Computed values

[DD-PBE0 on HSE06 geometries] monoclinic InGaZnO4 (space group P2/m), point defect F_i, Ga and Zn ordered in rows, charge 0, spin 1/2, about Cs symmetry, nucleus: Ga with 5 O at 1.90 to 2.00 Å, 2.0 Å from the atom with the most spin (remark: the isotropic part lacks core polarization): isotropic ⁶⁹Ga hyperfine coupling a = -117 MHz, axial ⁶⁹Ga hyperfine coupling b (A∥ = a + 2b) = -2.83 MHz
[hybrid DFT (HSE06)] alpha-GaN, point defect Cr_Ga, charge 0, spin 3/2, about C1 symmetry, nucleus: Ga with 4 N at 1.94 to 1.96 Å, 3.21 Å from the atom with the most spin (remark: the isotropic part lacks core polarization): isotropic ⁶⁹Ga hyperfine coupling a = 17.3 MHz, axial ⁶⁹Ga hyperfine coupling b (A∥ = a + 2b) = 1.04 MHz
[DD-PBE0 on HSE06 geometries] monoclinic Ga2O3, point defect Mg_Ga, charge +1, spin 1, on the Ga site with 6 O at a mean 2.00 Å, about C1 symmetry, nucleus: Ga with 4 O at 1.81 to 1.90 Å, 3.34 Å from the atom with the most spin (remark: the isotropic part lacks core polarization): isotropic ⁶⁹Ga hyperfine coupling a = -29.4 MHz, axial ⁶⁹Ga hyperfine coupling b (A∥ = a + 2b) = -0.51 MHz
[PBEsol on HSE06 geometries] zinc-blende GaAs, point defect v_As, charge 0, spin 1/2, about Cs symmetry, nucleus: Ga with 3 As at 2.50 to 2.63 Å and 1 Ga at 2.90 Å, 3.59 Å from the atom with the most spin, mean of 2 alike (remark: this charge is never the stable one; the isotropic part lacks core polarization): isotropic ⁶⁹Ga hyperfine coupling a = 229 MHz, axial ⁶⁹Ga hyperfine coupling b (A∥ = a + 2b) = 6.32 MHz
[DD-PBE0 on HSE06 geometries] Si-I, Ga_Si-Sn_Si pair, charge 0, spin 1/2, about C3v symmetry, nucleus: Ga with 3 Si at 2.36 to 2.37 Å and 1 Sn at 2.66 Å, part of the defect, 2.66 Å from the atom with the most spin (remark: probably depends on the cell's size; the isotropic part lacks core polarization): isotropic ⁶⁹Ga hyperfine coupling a = -1.74 MHz, axial ⁶⁹Ga hyperfine coupling b (A∥ = a + 2b) = 32.3 MHz
[PBEsol on HSE06 geometries] zinc-blende GaP, point defect v_Ga, charge -1, spin 1, about C3v symmetry, nucleus: Ga with 4 P at 2.36 to 2.37 Å, 4.58 Å from the atom with the most spin, mean of 6 alike (remark: the isotropic part lacks core polarization): isotropic ⁶⁹Ga hyperfine coupling a = -4.00 MHz, axial ⁶⁹Ga hyperfine coupling b (A∥ = a + 2b) = -0.13 MHz